According to DFT-HSE06, the (010) surface of HfZr2N (Immm) (6.6 Å film) (remark: doubtful: it includes the strain energy of another functional's geometry) has a γ_surf of 1.8 J m⁻².

At the HSEsol level, Sr_Ti (site 2 of 2) in D024 TiPt3 (site fraction 1/12) shows a density of electronic states g(E) within roughly 0.4 eV on either side of the Fermi level of 0.327 states/eV per atom.

According to DFT-r2SCAN, Y4Pd3Cu (Pmm2) has an a of 3.765 Å, a length of lattice vector b of 4.512 Å and a cell parameter along the c axis of 10.45 Å.

According to optB88-vdW, the (010) surface of Sc3Hf2ZrN6 (C2/m) (slab thickness = 9.5 Å) has a density of electronic states g(E) within roughly 0.2 eV on either side of the Fermi level of 0.499 states/eV per atom.